compound & symmetry & case & method & remark & aggregate shear-wave velocity VS [km/s] & Debye temperature from elastic wave velocities [K] \\
\hline
AlBN2 & P3m1 & - & DFT-LDA & - & 6.814 & 1127 \\
CaO7V2Zn & C2 & - & r2SCAN meta-GGA & - & 2.708 & 385.1 \\
AgAu2CsSe2 & C2/c & - & SevenNet-l3i5 (machine-learned potential) & - & 0.695 & 70.61 \\
NbPt & R-3m & - & r2SCAN meta-GGA & - & 2.331 & 307.1 \\
AlSc2Zn & P4/mmm & - & r2SCAN meta-GGA & - & 3.547 & 440.2 \\
MgPb2SSeTe & Cm & - & r2SCAN meta-GGA & - & 1.797 & 196.5 \\
ordered CuIn0.5Al0.5Se2 & Ama2 & - & PET-OMat-S (machine-learned potential) & - & 2.097 & 243.5 \\
AgNi2Pb & P4/mmm & - & EAM (force field) & doubtful: it relaxed to a cell whose proportions differ from the given one's by over 8% & 1.537 & 199.8 \\
GaAl6BN8 & P3m1 & - & DFT (PBEsol) & - & 4.999 & 771.2 \\
La2PAs & Fd-3m & - & PET-OMat-S (machine-learned potential) & - & 2.625 & 283.9 \\
Br3In2Na & C2/c & C2 order with 56% unlike pairs & SevenNet-l3i5 (machine-learned potential) & - & 1.147 & 116.5 \\
Co2Pt5Zr & I4/mmm & - & DFT (PBEsol) & - & 2.505 & 342.0 \\
Co2Fe9Pd & P4/mmm & - & DFT (PBEsol) & - & 3.181 & 469.7 \\
NiRhF6 & P-3 & - & PET-OMat-S (machine-learned potential) & - & 2.542 & 359.2 \\
ordered Cd0.5Hg0.5Se0.25Te0.75 & Ima2 & - & PET-OMat-S (machine-learned potential) & - & 1.417 & 144.7 \\
CuGaMgTi & Pmmm & - & DFT (PBEsol) & - & 2.796 & 375.5 \\